solid Hf2(acac)2(OiPr)6, hypothetical molecular crystal isostructural with the Zr analogue, space group P-1, 1 f.u. per primitive cell; rev-vdW-DF2; ⟨Hf–O⟩ 2.083 Å; mean bridged hafnium–hafnium distance 3.442 Å; minimum intermolecular H–H distance 2.17 Å; shortest intermolecular d(C···H) 2.86 Å; minimum intermolecular C–C distance 3.61 Å